We ran r2SCAN+D3(BJ) on Hf2SnTe6 in C2/m and found that its crystallographic density Dx is 7.090 g/cm^3, its mean nearest-neighbour (NN) spacing is 2.886 Å, its cell length a is 18.34 Å, its lattice constant b is 3.962 Å, its c-axis length is 8.280 Å and its β angle of the conventional unit cell is 104.9 degrees.
When IrRu7 in Fm-3m is calculated with MACE-MPA-0 (machine-learned potential), the shear modulus (VRH average) is 228.6 GPa, the Young's modulus E in the Hill approximation is 560.4 GPa, the elastic constant C11 is 563.2 GPa, the elastic constant C12 is 229.2 GPa, the elastic constant C44 is 282.2 GPa and the Poisson's ratio (Voigt–Reuss–Hill average) is 0.226.
When Hg3Mg5S7Se in P3m1 (+1% biaxial strain in the (0001) plane) is calculated with DFT (PBEsol), the mean atomic volume is 24.3 Å³ per atom.
We ran DFT (PBEsol) on AuTaF6 in R-3 (remark: doubtful: it relaxed to a cell whose proportions differ from the given one's by over 8%) and found that its electron effective mass is 0.80 mₑ.